Simulation summary

HSE06 predicts that Sb3AsO6 (P2_1, monoclinic) has a net moment of 0.00 μB per atom.